r²SCAN predicts that cubic Ba2ScInO6 (space group Fm-3m) has an Im ε_inter at ħω = 3 eV of 0.11 and an Im ε_inter at ħω = 5 eV of 0.02.

r²SCAN gives hexagonal Zr2Fe3Cu (space group P63/mmc) a maximum integrated spin magnetization within an atomic sphere of 2.45 μB and an energy of the most stable non-altermagnetic spin configuration with respect to the most stable altermagnetic one of -298 meV per magnetic atom.